Calculated properties

According to r2SCAN, cubic Laves phase PuNi2 (space group Fd-3m) has an interband ε2 (0.5 eV) of 95, an interband ε2 (0.75 eV) of 71, an interband ε2 (1 eV) of 59, an interband ε2 (1.25 eV) of 55, an interband ε2 (1.5 eV) of 44 and an interband ε2 (2 eV) of 26.
At the r2SCAN level, Ag$_{8}$Pd (space group I4/mmm, No. 139) shows an interband ε2 (3 eV) of 3.7 and an interband ε2 (5 eV) of 4.2.
At the r2SCAN+rVV10 level, LaPdSb$_{3}$ (space group Pbcm, No. 57) shows an interband ε2 (3 eV) of 13 and an interband ε2 (5 eV) of 8.4.
According to r2SCAN, Y3Mg3Ir2Cu (space group P-62m) has an interband ε2 (3 eV) of 12 and an interband ε2 (5 eV) of 4.7.